{"compound": "In₅GaAs₃P₃", "space_group": "No. 6", "method": "MACE-MPA-0+D3(BJ) (machine-learned potential)", "shear modulus (Hill average) [GPa]": 25.20, "Young's modulus (Hill average) [GPa]": 67.06, "highest zone-centre vibration of the computed cell [cm⁻¹]": 329.1, "energy of mixing from In5GaP6 and In5GaAs6 in the Pm structure [meV/atom]": -3.747}